Calculated properties

1. tetragonal InTe [I4/mcm]: SCAN median optical transition energy E_med 3.141 eV